First-principles data

According to vdW-DF2, VCl3 (space group R-3) has a magnetic moment per atom of 0.50 μB per atom.
At the vdW-DF2 level, cubic Bi4Ce3Pd3 (space group I-43d, cubic) shows a magnetic moment per atom of 0.09 μB per atom.
At the rVV10 level, orthorhombic heptachromium tricarbide (space group Pnma, orthorhombic) shows a magnetic moment per atom of 0.00 μB per atom.
At the r2SCAN+rVV10 level, BaFeF4 (space group Cmc21) (remark: in its own antiferromagnetic order) shows a magnetic moment per atom of 0.00 μB per atom.